Task: estimate the r2SCAN+D4 result for AgLi$_{4}$NBr$_{2}$ [No. 166] (remark: doubtful: it includes the strain energy of another functional's geometry).
Answer: formation energy -0.8 eV per atom

Q: What does DFT-LDA give for Cu$_{4}$As [No. 87]?
A: The formation energy is 0.1 eV per atom.

Q: What does MS1 give for hafnium diantimonide [No. 129]?
A: The formation energy is -0.4 eV per atom.

Q: What does SevenNet-0 (machine-learned potential) give for Ta$_{2}$NbV$_{3}$AsP$_{5}$ [No. 8]?
A: The formation energy is -0.8 eV per atom.

Q: What does r2SCAN+D3(BJ) give for PoTeSe$_{4}$ [No. 10]?
A: The formation energy is -0.1 eV per atom.

Q: What does SOGGA give for ordered Mg$_{0.75}$Zn$_{0.25}$Se$_{0.25}$Te$_{0.75}$ [No. 8]?
A: The formation energy is -0.7 eV per atom.

Task: estimate the DFT (r2SCAN) result for ordered Au$_{5}$Sn$_{0.5}$Ge$_{0.5}$ [No. 2].
Answer: formation energy 0.1 eV per atom

Task: estimate the SCAN+rVV10 result for CdGe$_{2}$I$_{6}$ [No. 12].
Answer: formation energy -0.7 eV per atom

Q: What does RPA@r2SCAN give for TiPt3 [I4/mmm]?
A: The formation energy is -0.8 eV per atom.

Task: estimate the WC result for Mg$_{4}$GeSe$_{3}$S$_{2}$ [No. 8].
Answer: formation energy -1.2 eV per atom

Q: What does DFT (PBEsol) give for ordered Mg$_{0.25}$Cd$_{0.5}$Zn$_{0.25}$Se [No. 160]?
A: The formation energy is -0.7 eV per atom.

Q: What does RPA@r2SCAN give for CuAl$_{4}$GaO$_{8}$ [No. 160]?
A: The formation energy is -2.8 eV per atom.

Task: estimate the hybrid DFT (HSE06) result for AcCuF$_{6}$ [No. 12].
Answer: formation energy -2.9 eV per atom

Q: What does DFT (r2SCAN) give for ordered SnZnS$_{1.5}$Se$_{0.5}$ [No. 156]?
A: The formation energy is -0.5 eV per atom.

Task: estimate the SCAN+rVV10 result for ScZn$_{2}$SbO$_{6}$ [No. 146] (remark: doubtful: it includes the strain energy of another functional's geometry).
Answer: formation energy -2.3 eV per atom

Task: estimate the DFT (r2SCAN) result for Al2BN2P [Imm2].
Answer: formation energy -1.0 eV per atom

Task: estimate the DFT (PBEsol) result for K3Ta2NbO9 [Cmmm].
Answer: formation energy -2.7 eV per atom

Q: What does BEEF-vdW give for Zr$_{2}$MoC [No. 187]?
A: The formation energy is -0.2 eV per atom.

Q: What does vdW-DF3-opt2 give for Ta$_{2}$ZrVN$_{4}$ [No. 99] (remark: not the ground state; doubtful: it includes the strain energy of another functional's geometry)?
A: The formation energy is -1.3 eV per atom.

Q: What does hybrid DFT (HSE06) give for NbCoCu$_{4}$ [No. 216]?
A: The formation energy is 0.3 eV per atom.

Task: estimate the DFT-LDA result for Pb3S2BrCl [Cm] (remark: doubtful: it includes the strain energy of another functional's geometry).
Answer: formation energy -0.8 eV per atom

Task: estimate the hybrid DFT (HSE06) result for NbWMo2 [P4/mmm].
Answer: formation energy -0.1 eV per atom

Task: estimate the TM result for cadmium gallium telluride [No. 166] (remark: doubtful: it includes the strain energy of another functional's geometry).
Answer: formation energy -0.2 eV per atom

Q: What does PET-OMAD-S (machine-learned potential) give for Hf$_{3}$In [No. 223]?
A: The formation energy is -0.1 eV per atom.